Computed values

1. KTiSnCl6 (C2/c): r²SCAN+U+rVV10 conduction-band effective mass 17.00 mₑ